DFT results

formula; case; theory; remark; Ru 3d5/2 core-level shift with respect to the substrate line [eV]
bare RuAl(110) surface; "surface Ru atom (bonded to H, 6 Al and 4 Ru, and to C of the adsorbate; 0.1 Å above the adsorbate-free surface's top heavy atom; one of 2 alike) beside reacted InMe3 (split into CH3In (on Al and Ru) and 2 × CH3 (on Al and Ru)), adsorbate coverage of 1.00 per nm²"; RPBE ΔSCF on r2SCAN+rVV10 geometries; "its lab check passed, but had no case like this; other products may be lower"; 0.10